1. C14 YbOs2, tantalum replacing ytterbium, 1 in 12: DFT (r2SCAN) (remark: doubtful) lattice constant c 8.714 Å
2. Mg3HfNi4 (space group P4/mmm), (110) surface, 10.9 Å film: DFT (r2SCAN) average DOS within approximately ±0.2 eV of the Fermi level 0.595 states/eV per atom
3. FeSeO4 (space group Pmn21), N substituting for O (site 1 of 3), 6.25% N: HISS (remark: not the ground state; doubtful) theoretical widest band gap in the vicinity of the Fermi level 3.336 eV
4. Hf3ZrS8, selenium replacing sulfur (next to 2 Hf and 1 Zr) in a sheet, 1 in 24: hybrid DFT (HSE06) theoretical widest band gap in the vicinity of the Fermi level 2.001 eV, theoretical occupied-unoccupied gap 2.001 eV